Zr4Se3S5 [P1] | PET-MAD-S 1.6 (machine-learned potential) | shear modulus (Hill average): 34.96 GPa | Young's modulus (Hill average): 91.64 GPa | highest zone-centre vibration of the computed cell: 378.3 cm⁻¹ | energy of mixing from ZrS2 and ZrSe2 in the P21/c structure: 14.81 meV/atom
SnPb3Si4C5Ge3 [Pm] | PBEsol | volume: 17.8 Å³ per atom